First-principles data

According to PBE0@PBE, a (110)-oriented B2 KI surface (6.1 Å film) has a calculated band gap of 4.8 eV. Experimentally, bulk KI (phase not stated) has a band gap of 6.5 eV (77 K).
According to PBE+D3(BJ), Bi4Te5Se (R3m) has a Hill shear modulus of 23.03 GPa, a Young's modulus E in the Hill approximation of 57.51 GPa and a Poisson's ratio (Hill) of 0.248.
At the PW91 level, a (100)-oriented LaCuSbO surface (P4/nmm) (6.1 Å film) shows a surface formation energy of 0.8 J/m².
At the r2SCAN level, Fe2P-type Pd2Ge shows a ρ of 10.48 g/cm³, a mean nearest-neighbour (NN) spacing of 2.534 Å, a cell length a of 6.690 Å, a lattice parameter c of 3.501 Å and a Pd–neighbour distance averaged over the 10 closest atoms of 2.763 Å. As measured, Pd2Ge (P-62m) has a density of 10.69 g/cm³ (Fe2P type, X-ray density) and a = 6.712, c = 3.408 Å (Fe2P type).
According to PBEsol, a (10-10)-oriented 2H-SiGe surface (13.6 Å film, hydrogen-capped) has an IP of 4.3 eV.
According to PBEsol, Hf3ZrC4 (Pmmm) has a DOS near E_F (about ±0.4 eV) of 0.147 states/eV per atom.
According to PBE, Mo2WFe3Ge2 (Pmm2) (remark: doubtful: the cell and its end members may not have kept one structure) has a formation energy referenced to the Pmmm phases of Mo3Fe3Ge2 and W3Fe3Ge2 of 10.76 meV/atom.
At the LDA level, W2Mo2Se7Te (Pm) shows a calculated band gap of 0.7 eV.